{"formula": "Cu6AuGa2", "sg": "#71", "xc": "r²SCAN", "zz component of the Ga electric-field-gradient tensor in its principal axis system [×10²¹ V/m²]": -9.23, "asymmetry parameter of the electric field gradient at Ga": 0.99, "magnitude of the Ga quadrupole coupling constant [MHz]": 38.2, "highest ν_NQR(Ga) [MHz]": 22.0}
{"formula": "Sr2Mn2OSe2F2", "sg": "#139", "xc": "r²SCAN", "zz component of the Sr electric-field-gradient tensor in its principal axis system [×10²¹ V/m²]": 2.51, "asymmetry parameter of the electric field gradient at Sr": 0.00, "magnitude of the Sr quadrupole coupling constant [MHz]": 18.5, "highest ν_NQR(Sr) [MHz]": 3.09, "zz component of the Mn electric-field-gradient tensor in its principal axis system [×10²¹ V/m²]": -7.93, "asymmetry parameter of the electric field gradient at Mn": 0.03}
{"formula": "Ca2Pt7CuP3", "sg": "#119", "xc": "r²SCAN", "zz component of the Ca electric-field-gradient tensor in its principal axis system [×10²¹ V/m²]": 0.48, "asymmetry parameter of the electric field gradient at Ca": 0.28, "magnitude of the Ca quadrupole coupling constant [MHz]": 0.478, "highest ν_NQR(Ca) [MHz]": 0.102, "zz component of the Cu electric-field-gradient tensor in its principal axis system [×10²¹ V/m²]": 1.13, "asymmetry parameter of the electric field gradient at Cu": 0.00}
{"formula": "TiNiAs2", "sg": "#62", "xc": "r²SCAN", "zz component of the Ti electric-field-gradient tensor in its principal axis system [×10²¹ V/m²]": 1.07, "asymmetry parameter of the electric field gradient at Ti": 0.15, "magnitude of the Ti quadrupole coupling constant [MHz]": 6.40, "highest ν_NQR(Ti) [MHz]": 1.37, "zz component of the Ni electric-field-gradient tensor in its principal axis system [×10²¹ V/m²]": -2.50, "asymmetry parameter of the electric field gradient at Ni": 0.83}
{"formula": "SrMgSbI", "sg": "R-3m", "xc": "r²SCAN+rVV10", "zz component of the Sr electric-field-gradient tensor in its principal axis system [×10²¹ V/m²]": 0.20, "asymmetry parameter of the electric field gradient at Sr": 0.00, "magnitude of the Sr quadrupole coupling constant [MHz]": 1.48, "highest ν_NQR(Sr) [MHz]": 0.247, "zz component of the Mg electric-field-gradient tensor in its principal axis system [×10²¹ V/m²]": 0.028, "asymmetry parameter of the electric field gradient at Mg": 0.00}
{"formula": "aluminum monoxycarbide (Al2CO)", "sg": "#115", "xc": "r²SCAN", "zz component of the Al electric-field-gradient tensor in its principal axis system [×10²¹ V/m²]": -6.49, "asymmetry parameter of the electric field gradient at Al": 0.25, "magnitude of the Al quadrupole coupling constant [MHz]": 23.0, "highest ν_NQR(Al) [MHz]": 6.81, "zz component of the C electric-field-gradient tensor in its principal axis system [×10²¹ V/m²]": 1.11, "asymmetry parameter of the electric field gradient at C": 0.00}
{"formula": "ordered TlBr0.8Cl0.2", "sg": "#71", "xc": "r²SCAN+rVV10", "zz component of the Cl electric-field-gradient tensor in its principal axis system [×10²¹ V/m²]": -0.50, "asymmetry parameter of the electric field gradient at Cl": 0.36, "magnitude of the Cl quadrupole coupling constant [MHz]": 0.989, "highest ν_NQR(Cl) [MHz]": 0.505}
{"formula": "NaBa3PaO6", "sg": "#167", "xc": "r²SCAN", "zz component of the Na electric-field-gradient tensor in its principal axis system [×10²¹ V/m²]": -0.70, "asymmetry parameter of the electric field gradient at Na": 0.00, "magnitude of the Na quadrupole coupling constant [MHz]": 1.75, "highest ν_NQR(Na) [MHz]": 0.874, "zz component of the Ba electric-field-gradient tensor in its principal axis system [×10²¹ V/m²]": -7.15, "asymmetry parameter of the electric field gradient at Ba": 0.09}
{"formula": "ordered LiBr0.2Cl0.8", "sg": "#12", "xc": "r²SCAN", "zz component of the Br electric-field-gradient tensor in its principal axis system [×10²¹ V/m²]": -2.35, "asymmetry parameter of the electric field gradient at Br": 0.34, "magnitude of the Br quadrupole coupling constant [MHz]": 17.6, "highest ν_NQR(Br) [MHz]": 8.95}
{"formula": "TiRh6Ge", "sg": "#123", "xc": "r²SCAN", "zz component of the Ti electric-field-gradient tensor in its principal axis system [×10²¹ V/m²]": -1.62, "asymmetry parameter of the electric field gradient at Ti": 0.00, "magnitude of the Ti quadrupole coupling constant [MHz]": 9.66, "highest ν_NQR(Ti) [MHz]": 2.07, "zz component of the Ge electric-field-gradient tensor in its principal axis system [×10²¹ V/m²]": 0.24, "asymmetry parameter of the electric field gradient at Ge": 0.00}
{"formula": "Sc4NCl5", "sg": "#12", "xc": "r²SCAN", "zz component of the N electric-field-gradient tensor in its principal axis system [×10²¹ V/m²]": -1.42, "asymmetry parameter of the electric field gradient at N": 0.15, "magnitude of the N quadrupole coupling constant [MHz]": 0.701, "highest ν_NQR(N) [MHz]": 0.552}
{"formula": "Hf4CTe5", "sg": "#12", "xc": "r²SCAN", "zz component of the C electric-field-gradient tensor in its principal axis system [×10²¹ V/m²]": -1.47, "asymmetry parameter of the electric field gradient at C": 0.22}
{"formula": "FrNaHgSe2", "sg": "#67", "xc": "r²SCAN+rVV10", "zz component of the Fr electric-field-gradient tensor in its principal axis system [×10²¹ V/m²]": -3.38, "asymmetry parameter of the electric field gradient at Fr": 0.28, "zz component of the Na electric-field-gradient tensor in its principal axis system [×10²¹ V/m²]": -0.31, "asymmetry parameter of the electric field gradient at Na": 0.90, "magnitude of the Na quadrupole coupling constant [MHz]": 0.777, "highest ν_NQR(Na) [MHz]": 0.438}
{"formula": "MnBe12", "sg": "I4/mmm", "xc": "r²SCAN", "zz component of the Mn electric-field-gradient tensor in its principal axis system [×10²¹ V/m²]": -0.72, "asymmetry parameter of the electric field gradient at Mn": 0.00, "magnitude of the Mn quadrupole coupling constant [MHz]": 5.72, "highest ν_NQR(Mn) [MHz]": 1.72}
{"formula": "MnNiPdAl", "sg": "#119", "xc": "r²SCAN", "zz component of the Mn electric-field-gradient tensor in its principal axis system [×10²¹ V/m²]": -0.25, "asymmetry parameter of the electric field gradient at Mn": 0.00, "magnitude of the Mn quadrupole coupling constant [MHz]": 2.00, "highest ν_NQR(Mn) [MHz]": 0.600, "zz component of the Ni electric-field-gradient tensor in its principal axis system [×10²¹ V/m²]": -1.46, "asymmetry parameter of the electric field gradient at Ni": 0.00}
{"formula": "Ba2Sr2Zn3", "sg": "R-3m", "xc": "r²SCAN", "zz component of the Ba electric-field-gradient tensor in its principal axis system [×10²¹ V/m²]": -1.29, "asymmetry parameter of the electric field gradient at Ba": 0.00, "magnitude of the Ba quadrupole coupling constant [MHz]": 7.38, "highest ν_NQR(Ba) [MHz]": 3.69, "zz component of the Sr electric-field-gradient tensor in its principal axis system [×10²¹ V/m²]": 3.23, "asymmetry parameter of the electric field gradient at Sr": 0.00}